Computed values

substitutional Ti on the Hf site in the Mo(110)/m-HfO2(010)/Mo(110) metal–insulator–metal stack, interface #1, 2.6 Å from the electrode's outermost atomic layer, first shell of 1 Mo and 5 O, 9.4×10¹³/cm² by PBEsol (remark: one site in one model; not checked against measurements) -> formation energy at the electrode Fermi energy with respect to hexagonal close-packed Ti and Hf 0.82 eV
Si substituting for Hf in a TiN(111)/monoclinic HfO2(001)/TiN(111) stack, 2.4 Å from the outermost electrode plane at interface 1, site bonded to 6 O, 6.3×10¹³ cm⁻² by LAK (remark: one site in one model; the defect moves or rebonds away from this site; not checked against measurements) -> defect formation energy (DFE) at the electrode EF for Si and Hf(hcp) reservoirs 3.24 eV
O vacancy in a stack of amorphous Al2O3 sandwiched between W(110) electrodes, with an excess of 6.2 O per nm², in amorphous Al2O3, 5.7 Å from the outermost electrode layer at interface 2, site with 3 Al nearest neighbours, areal density 8.8×10¹³ cm⁻² by r²SCAN (remark: one site in one model; not checked against measurements) -> ΔEf at the gate-electrode Fermi level, O2 molecules as reference 6.87 eV, oxygen scavenging energy of this site, with the O ending as an interstitial in the electrode interior (negative = favorable) 7.25 eV, relocation energy of oxygen from this site to the nearest interface (negative if favorable) 2.78 eV